## cadmium silicon phosphide (space group I4̄2d, #122), under 1 GPa pressure
DFT (PBEsol) results
remark: without LO-TO splitting
top optical phonon: 485 cm-1

## MgLu₂Zn (space group P4/mmm, #123)
vdW-DF2 results
remark: without LO-TO splitting
top optical phonon: 209 cm-1

## K₃Ta₂BiO₉ (space group P3̄m1, #164), +0.75% equibiaxial strain in (0001)
DFT (PBEsol) results
remark: without LO-TO splitting
top optical phonon: 856 cm-1

## CaScAu₂Ga₂ (space group P3̄m1, #164), with the lattice vectors of SrScAu₂Ga₂
HSE06 hybrid DFT results
remark: without LO-TO splitting
top optical phonon: 216 cm-1

## mohite (dicopper tin trisulfide), [001] axis strained by +1%, remaining dimensions unchanged
DFT (PBEsol) results
remark: without LO-TO splitting
top optical phonon: 342 cm-1

## Ti₂NbGa (space group Fm3̄m, #225)
DFT (PBEsol) results
remark: without LO-TO splitting
top optical phonon: 250 cm-1

## Rb₂BiOF₅ (space group I4mm, #107)
r2SCAN meta-GGA results
remark: without LO-TO splitting
top optical phonon: 689 cm-1

## MnPd₅ (space group Cmmm, #65)
PET-OMat-S (machine-learned potential) results
remark: without LO-TO splitting
top optical phonon: 205 cm-1

## NbFePt₂ (space group P4/mmm, #123)
HSE06 hybrid DFT results
remark: without LO-TO splitting
top optical phonon: 211 cm-1

## Si₇C (space group I4̄2m, #121)
PET-OMAD-S (machine-learned potential) results
remark: without LO-TO splitting
top optical phonon: 684 cm-1

## Au₂MgZn (space group P4/mmm, #123), with the lattice vectors of Au₂AgZn
DFT-LDA results
remark: doubtful: it relaxed to a cell whose proportions differ from the given one's by over 8%; without LO-TO splitting
top optical phonon: 267 cm-1

## LaAl₂Sb (space group P4/mmm, #123)
MACE-MPA-0 (machine-learned potential) results
remark: without LO-TO splitting
top optical phonon: 187 cm-1